hexafluoroacetylacetone (enol) adsorbed on W(110), with half a layer of O in threefold hollows (2×1), associative (non-dissociative) adsorption at 0.88 nm⁻² | vdW-DF2 | min. d(O–W), adsorbate O to surface W 2.18 Å
gas-phase dissociative electron attachment e⁻ + PhCN → C7H4N (SMILES N#Cc1[c]cccc1) + H⁻, parent molecule: benzonitrile | PBE0-D3(BJ)//ωB97X-D3(BJ) (remark: not checked against measurements) | thermochemical threshold Eth(0 K) 4.13 eV